First-principles data

α-cristobalite SiO2(101) with 4.9 single silanols per nm², band of the Hf-O stretch of O bonded to C and Hf (mixed with the O-C stretch of CH3 bonded to O; 2 modes per cell) at the reacting site before the step O-Hf(OMe)3* → O-HfH(OMe)2* + H2C=O (earlier: Hf(OMe)4 monomer binds at O-H and loses OMe as MeOH), 1.6 nm² cell by r2SCAN+rVV10 (remark: such values missed their lab check in r2SCAN+rVV10; less sure, as it couples to atoms that were held) → lowest harmonic frequency in the band 482 1/cm, harmonic wavenumber of the highest mode in the band 503 1/cm, harmonic wavenumber for polarization perpendicular to the surface 496 1/cm, harmonic wavenumber for an electric field parallel to the surface 485 1/cm
otherwise H-terminated Si(110), band of the rock of SiH3 bonded to Si (mixed with the motion of the slab's own bonds; 2 modes per cell) at the reacting site after the step SiH3CH3(g) → SiH3* + CH3* (at two bonded surface atoms (bare Si and bare Si)), 1.3 nm² per periodic cell by r2SCAN+rVV10 (remark: the product may have lower forms) → lowest harmonic frequency in the band 523 1/cm, harmonic wavenumber of the highest mode in the band 529 1/cm
β-Si3N4(0001) with NH2 and NH coverages of 6.0 and 6.0 nm⁻², band of the scissor of NH2 bonded to Si (3 modes per cell) at the reacting site before the step N-H* + SiPh(OMe)3 → N-SiPh(OMe)2* + MeOH, 1.5 nm² per periodic cell by r2SCAN+rVV10 (remark: such values missed their lab check in r2SCAN+rVV10) → lowest harmonic frequency in the band 1525 1/cm, harmonic wavenumber of the highest mode in the band 1532 1/cm, harmonic wavenumber for polarization perpendicular to the surface 1532 1/cm, harmonic wavenumber for an electric field parallel to the surface 1525 1/cm